Calculated properties

DFT (PBEsol) run on RuSi (space group P63/mmc, no. 194), starting model isostructural with NiAs finished: electronic DOS in a window of about ±0.2 eV centered on the Fermi energy = 0.517 states/eV per atom, Fermi-surface average of vF = 2.368 10⁵ m/s, ΔE (vs. P213 phase) = 275.8 meV/atom
rSCAN run on Al2Sn (space group Immm, no. 71) finished: electronic DOS in a window of about ±0.2 eV centered on the Fermi energy = 0.423 states/eV per atom, Fermi-surface average of vF = 14.77 10⁵ m/s
DFT (PBE) run on Fe2RhPd (space group P4/mmm) (remark: not the ground state) finished: electronic DOS in a window of about ±0.2 eV centered on the Fermi energy = 1.061 states/eV per atom, Fermi-surface average of vF = 3.196 10⁵ m/s, spin polarisation near the Fermi level = -30.95 %, maximum site-projected spin moment = 2.937 μ_B
DFT (PBEsol) run on CdLa2O6Si (space group P4/mmm, no. 123) (remark: doubtful) finished: electronic DOS in a window of about ±0.2 eV centered on the Fermi energy = 0.073 states/eV per atom
DFT (PBE) run on AlZr2 (space group I4/mcm, no. 140), +0.8% equibiaxial strain in (001) finished: electronic DOS in a window of about ±0.2 eV centered on the Fermi energy = 1.090 states/eV per atom
WC run on TaNbC2 (space group Pmmn), on the lattice of TaNbN2 finished: electronic DOS in a window of about ±0.2 eV centered on the Fermi energy = 0.317 states/eV per atom
DFT (LDA) run on Ir3Co7 (space group P3m1) finished: electronic DOS in a window of about ±0.2 eV centered on the Fermi energy = 1.110 states/eV per atom, spin polarisation near the Fermi level = -15.55 %, maximum site-projected spin moment = 1.596 μ_B
PBEsol+D3(BJ) run on La2NP (space group R-3m, no. 166) (remark: doubtful) finished: electronic DOS in a window of about ±0.2 eV centered on the Fermi energy = 0.125 states/eV per atom
DFT (PBE) run on fcc Li finished: electronic DOS in a window of about ±0.2 eV centered on the Fermi energy = 0.481 states/eV per atom, Fermi-surface average of vF = 8.344 10⁵ m/s
DFT (PBEsol) run on Ag3CuIn4 (space group Pmm2, no. 25), +1.5% equibiaxial strain in (001) finished: electronic DOS in a window of about ±0.2 eV centered on the Fermi energy = 0.359 states/eV per atom
DFT (PBE) run on C2GeMn6Sn (space group P4/mmm, no. 123), -4.5% biaxial strain parallel to (001), zero out-of-plane strain finished: electronic DOS in a window of about ±0.2 eV centered on the Fermi energy = 0.627 states/eV per atom, spin polarisation near the Fermi level = -36.11 %, maximum site-projected spin moment = 1.012 μ_B
DFT (PBEsol) run on InVC2 (space group P3m1) (remark: doubtful) finished: electronic DOS in a window of about ±0.2 eV centered on the Fermi energy = 0.331 states/eV per atom
DFT (PBE) run on N2PtTi (space group R-3m, no. 166) finished: electronic DOS in a window of about ±0.2 eV centered on the Fermi energy = 0.621 states/eV per atom, Fermi-surface average of vF = 3.853 10⁵ m/s
DFT (PBE) run on O6RuSr2Ti (space group I4/m, no. 87), -1.2% equibiaxial strain in (001) finished: electronic DOS in a window of about ±0.2 eV centered on the Fermi energy = 0.235 states/eV per atom, spin polarisation near the Fermi level = -88.53 %, maximum site-projected spin moment = 1.056 μ_B, E(ε) − E(0) = 3.722 meV/atom, half-trace of the in-plane stress tensor (compression negative) = -3.837 GPa
DFT (LDA) run on S2Se2VZr (space group P-3m1, no. 164) finished: electronic DOS in a window of about ±0.2 eV centered on the Fermi energy = 0.446 states/eV per atom, spin polarisation near the Fermi level = 55.61 %, maximum site-projected spin moment = 1.066 μ_B
RPBE run on tau-AlMn (space group P4/mmm, no. 123) finished: electronic DOS in a window of about ±0.2 eV centered on the Fermi energy = 0.533 states/eV per atom, Fermi-surface average of vF = 4.722 10⁵ m/s, spin polarisation near the Fermi level = -41.86 %, maximum site-projected spin moment = 2.328 μ_B; vs experiment: AlMn (τ, P4/mmm): ordered moment 1.94 μB (for Mn)
PW91 run on KO6Pb2Sc (space group Amm2, no. 38), pressure: 8 GPa finished: electronic DOS in a window of about ±0.2 eV centered on the Fermi energy = 0.061 states/eV per atom
DFT (PBEsol) run on CoRu (space group R-3m, no. 166) (remark: doubtful) finished: electronic DOS in a window of about ±0.2 eV centered on the Fermi energy = 1.395 states/eV per atom, spin polarisation near the Fermi level = 3.07 %, maximum site-projected spin moment = 0.638 μ_B
DFT (PBEsol) run on Re2Te3S, sheet, on the lattice of W2Te3S finished: electronic DOS in a window of about ±0.2 eV centered on the Fermi energy = 0.383 states/eV per atom
optB88-vdW run on CrS2Se2Ta (space group P3m1, no. 156) finished: electronic DOS in a window of about ±0.2 eV centered on the Fermi energy = 0.552 states/eV per atom
DFT (r2SCAN) run on Cu2LiO4Sc (space group P4/mmm, no. 123) finished: electronic DOS in a window of about ±0.2 eV centered on the Fermi energy = 0.194 states/eV per atom
r2SCAN+D3(BJ) run on Hf2Se4Te2Zr (space group P3m1, no. 156), -1% equibiaxial strain in (0001) finished: electronic DOS in a window of about ±0.2 eV centered on the Fermi energy = 0.173 states/eV per atom, E(ε) − E(0) = 1.832 meV/atom, half-trace of the in-plane stress tensor (compression negative) = -1.185 GPa
DFT (PBEsol) run on HfN2W (space group P-6m2, no. 187) finished: electronic DOS in a window of about ±0.2 eV centered on the Fermi energy = 0.294 states/eV per atom
DFT (PBEsol) run on HgGaSn2O6 (space group R3), +2% biaxial strain in the (0001) plane finished: electronic DOS in a window of about ±0.2 eV centered on the Fermi energy = 0.112 states/eV per atom, E(ε) − E(0) = 8.869 meV/atom, half-trace of the in-plane stress tensor (compression negative) = 5.854 GPa